formula; space group; case; method; remark; result
monoclinic B1 Sc6 Se5; C2/m; substitutional Br impurity at the Se site (BrSe) (site 3 of 3), 1 in 15; hybrid DFT (HSE06); -; density of states within about 0.4 eV of the Fermi level 0.370 states/eV per atom
tetragonal Pt-Ni-Al compound Pt2NiAl3; P-4m2; -; hybrid DFT (HSE06); -; density of states within about 0.4 eV of the Fermi level 0.366 states/eV per atom
tetragonal Pd-Cu-In compound Pd6CuIn; P4/mmm; substitutional Pt impurity at the Pd site (PtPd) (next to 2 Cu, 2 In and 8 Pd), 1 in 24; DFT-PBEsol; -; density of states within about 0.4 eV of the Fermi level 0.870 states/eV per atom
monoclinic ScIrO4 (scandium iridium oxide); P2_1/c; substitutional Co impurity at the Ir site (CoIr), 1 in 8; DFT (r2SCAN); -; "density of states within about 0.4 eV of the Fermi level 0.349 states/eV per atom; spin polarisation near the Fermi level -5.03 %; net spin moment of the cell 6.031 μB; largest spin moment on one atom 0.897 μB"
tetragonal Ti-Ru-Al compound TiRu4Al3; I4/mmm; -; WC; -; density of states within about 0.4 eV of the Fermi level 0.686 states/eV per atom
hexagonal Mg-Y-Cu compound Mg3Y2Cu; P6_3/mmc; -; DFT-PBEsol; -; "density of states within about 0.4 eV of the Fermi level 1.052 states/eV per atom; shear modulus (Hill average) 19.94 GPa; Young's modulus (Hill average) 52.93 GPa; elastic constant C11 73.51 GPa; elastic constant C12 38.70 GPa; elastic constant C13 38.85 GPa"
tetragonal CuFeCo4Se8 (copper iron cobalt selenide); I-4m2; neutral Se vacancy (VSe) (next to 3 Co and 1 Fe), 28-atom cell; DFT (r2SCAN); not the ground state; "density of states within about 0.4 eV of the Fermi level 0.370 states/eV per atom; spin polarisation near the Fermi level -10.32 %; net spin moment of the cell 9.935 μB; largest spin moment on one atom 3.423 μB"
tetragonal Ti5Se4 (titanium selenide); I4/m; substitutional Y impurity at the Ti site (YTi) (12-fold site), 1 in 15; hybrid DFT (HSE06); -; density of states within about 0.4 eV of the Fermi level 0.567 states/eV per atom
Sr3CaAl8; P3m1; Na substituting for Sr (next to 12 Al and 4 Sr), 1 in 9; hybrid DFT (HSE06); -; density of states within about 0.4 eV of the Fermi level 0.399 states/eV per atom
hexagonal Pt-Pd compound PtPd3; P-6m2; -; DFT (r2SCAN); -; density of states within about 0.4 eV of the Fermi level 1.667 states/eV per atom
UPdGa; P31m; neutral U vacancy, 27-atom cell; hybrid DFT (HSE06); -; "density of states within about 0.4 eV of the Fermi level 0.465 states/eV per atom; spin polarisation near the Fermi level 4.36 %; net spin moment of the cell 18.74 μB; largest spin moment on one atom 2.052 μB"
hexagonal Mg-Au-In compound MgAu6In; P-6m2; neutral Au vacancy (VAu) (site 2 of 2), 24-atom cell; hybrid DFT (HSE06); doubtful; density of states within about 0.4 eV of the Fermi level 0.282 states/eV per atom
rhombohedral Ta16Ru2C9 (tantalum ruthenium carbide); R3m; far pair; DFT (r2SCAN); -; "density of states within about 0.4 eV of the Fermi level 0.392 states/eV per atom; interaction energy of the pair (negative for attraction) -0.004 eV"
monoclinic Au-Ag-In-Sn compound Au7AgIn2Sn2; C2/m; substitutional Sb impurity at the Sn site (SbSn), 1 in 4; hybrid DFT (HSE06); doubtful; density of states within about 0.4 eV of the Fermi level 0.283 states/eV per atom
monoclinic neptunium disilicide; C2/c; neutral Np vacancy (VNp), 24-atom cell; optPBE-vdW; -; "density of states within about 0.4 eV of the Fermi level 1.686 states/eV per atom; spin polarisation near the Fermi level 8.09 %; net spin moment of the cell 4.013 μB; largest spin moment on one atom 3.570 μB"
cubic Ba2LuWO6 (barium lutetium tungsten oxide); Fm-3m; -; r2SCAN+SOC; -; density of states within about 0.4 eV of the Fermi level 0.323 states/eV per atom